Crystal & Space group & System & Method & Remark & Result & lab value \\
\hline
monoclinic CdCu₂GeSe₂Te₂ & C2, #5 & Fe-on-Ge substitution, 1/4 substitution & HSE06 & - & calculated width of the largest electronic gap close to EF 0.651 eV; calculated HOMO-LUMO gap 0.000 eV; total magnetic moment per cell 4 Bohr magnetons; largest single-site spin moment (m_max) 3.703 Bohr magnetons & - \\
hexagonal HfK₂H₆(101̄0) & P6̄2m, #189 & 5.4 Å slab & WC & - & CBM depth below vacuum 0.76 eV & - \\
monoclinic Ga₂CdSe₂Te₂ & C2, #5 & Sb-on-Te substitution, 1/10 substitution & HSE06 & - & cell parameter a 8.344 Å; lattice constant b 11.35 Å; unit cell dimension c 5.982 Å; average of the 3 shortest interatomic distances from the doping site 2.684 Å; change in average atomic volume 0.342 % & - \\
orthorhombic BiIn₄Ag₂SbTe₄ & C222, #21 & - & HSE06 & doubtful: it includes the strain energy of another functional's geometry & enthalpy of mixing ΔH_mix from the I4̄m2 end members AgIn₂SbTe₂ and AgIn₂BiTe₂ 2.119 meV/atom & - \\
monoclinic Zn₂Hg₃Se₂Te₃(010) & Cm, #8 & 8.7 Å slab & PET-OMAD-S (machine-learned potential) & - & E_surf 0.18 J m-2 & - \\
rhombohedral Ir₃Ca₂Si & R3̄m, #166 & Ni-on-Si substitution, 1/4 substitution & r2SCAN & - & electronic density of states near the Fermi level (within about 0.4 eV) 0.622 states/eV per atom & - \\
monoclinic K₂S₂O₅ & P2₁/m, #11 & - & HSE12s & - & calculated width of the largest electronic gap close to EF 5.148 eV; calculated HOMO-LUMO gap 5.148 eV & - \\
Al₈RhIr₂ & - & (001) slab, ≈11-Å-thick layer, indices in the ordered crystal's lattice basis & HSE06 & - & vacuum work function 4.70 eV & - \\
tetragonal CoHfSi & P4/nmm, #129 & neutral vacancy on the Hf sublattice, 24-atom simulation cell, with respect to the elemental phases & PET-OMat-S (machine-learned potential) & - & E_form 3.76 eV & - \\
trigonal Zr₂S₃ & P3̄1c, #163 & - & MS0 & - & electronic density of states near the Fermi level (within about 0.4 eV) 0.403 states/eV per atom & - \\
rutile hafnium oxide(001) & - & 9.6 Å slab & LDA & - & VBM depth below vacuum 6.29 eV & - \\
monoclinic Hg₅CdSe₂Te₄ & Cm, #8 & neutral interstitial Se, supercell size: 36 atoms & M06-SX & - & calculated width of the largest electronic gap close to EF 0.553 eV; calculated HOMO-LUMO gap 0.553 eV & - \\
rhombohedral Ga₇N₃As₄ & R3, #146 & S-on-N substitution, 1/6 substitution & HSE06 & - & calculated width of the largest electronic gap close to EF 0.977 eV; calculated HOMO-LUMO gap 0.000 eV & - \\
monoclinic Ga₂InAs₂Sb(010) & Cm, #8 & 10.5 Å slab & optPBE-vdW & - & calculated band gap Eg 0.73 eV & - \\
BeZnTe2 & Cm & In substituting for Zn (site 2 of 2), 1 in 8 & r²SCANh & - & calculated width of the largest electronic gap close to EF 1.526 eV; calculated HOMO-LUMO gap 0.398 eV; total magnetic moment per cell 1 Bohr magnetons; largest single-site spin moment (m_max) 0.235 Bohr magnetons & - \\
monoclinic Al₃Ir₂La₂ & C2/m, #12 & - & r2SCAN & - & cell parameter a 10.90 Å; lattice constant b 4.152 Å; unit cell dimension c 7.378 Å; crystal density 8.413 g/cm^3; avg. NN distance rNN 2.708 Å; ∠(a, c) of the conventional cell 118.5 degrees & - \\
orthorhombic vanadium dioxide(100) & Cmcm, #63 & 8.4 Å slab & r2SCAN & - & vacuum work function 5.43 eV & VO2 (P21/c): work function 4.81 eV \\
monoclinic SnBi₄SiO₁₀ & Cm, #8 & - & r2SCAN & - & volume 15.1 Å3/atom & - \\
orthorhombic Bi₂CdBa₂ & Cmc2₁, #36 & - & MACE-MPA-0 (machine-learned potential) & - & volume 41.0 Å3/atom & - \\
monoclinic NbTi₂Te₆ & C2/m, #12 & - & BEEF-vdW & - & enthalpy of formation -0.57 eV/atom & - \\
PtNi3Si4 & P21/m & Sn substituting for Si (next to 6 Ni and 2 Si), 1 in 16 & HSE06 & - & electronic density of states near the Fermi level (within about 0.4 eV) 0.207 states/eV per atom & - \\
cubic double perovskite BYNO(110) & - & 11.9 Å slab & AM05 & - & CBM depth below vacuum 2.07 eV & - \\
tetragonal Ni₄CoFe₅(110) & P4/mmm, #123 & 7.0 Å slab & r2SCAN & - & electronic density of states near the Fermi level (within about 0.2 eV) 0.895 states/eV per atom; near-EF spin polarization -62.23 %; largest single-site spin moment (m_max) 3.230 Bohr magnetons & - \\
triclinic MnLiPO₅ & P1̄, #2 & - & optPBE-vdW & - & largest single-site spin moment (m_max) 2.444 Bohr magnetons & - \\
monoclinic Ga₂Ca₈Si(100) & C2/m, #12 & 8.5 Å slab & PBEsol & - & electronic density of states near the Fermi level (within about 0.2 eV) 0.973 states/eV per atom & - \\
trigonal YBa₃Sb₂O₉ & P3̄m1, #164 & neutral vacancy on the Ba sublattice (site 1 of 2), 30-atom simulation cell, with respect to the elemental phases & PBEsol & - & E_form 5.24 eV & - \\
Y5InSe4 & I4/m & (001) surface, 8.7 Å film & r²SCAN+D3(BJ)-ATM & - & E_surf 0.76 J m-2 & - \\
tetragonal Al₅Rh₂Hf(100) & I4/mmm, #139 & 6.1 Å slab & PET-MAD-S 1.6 (machine-learned potential) & - & E_surf 2.04 J m-2 & - \\
tetragonal In₅Ni₂Zr(100) & I4/mmm, #139 & 4.3 Å slab & SevenNet-l3i5 (machine-learned potential) & - & E_surf 0.74 J m-2 & - \\
monoclinic SnHfS₂Te₂ & P2/m, #10 & atomically thin sheet, 2-layer-thick film & r²SCAN+D3(BJ) & - & energy of cleavage 0.31 J m-2 & - \\
MgScAg2F7 & Imm2 & O substituting for F (site 1 of 6), 1 in 28 & r²SCAN+D3(BJ)-ATM & - & calculated HOMO-LUMO gap 0.750 eV & - \\
tetragonal Zr₂SiGeO₈ & I4̄m2, #119 & - & r2SCAN & - & directionally averaged hole effective mass (harmonic mean) 2.672 m0; Voigt–Reuss–Hill shear modulus 98.01 GPa; VRH Young's modulus 255.9 GPa; C11 393.3 GPa; C12 76.84 GPa; C13 149.6 GPa & - \\